Calculated properties

Formula & Symmetry & Functional & Result \\
\hline
MnCoBe$_2$ & Fm-3m & r2SCAN & volume 9 Å³/atom \\
NbBO$_4$ & I4$_1$/a & r2SCAN+rVV10 & calculated energy band gap 2.9 eV \\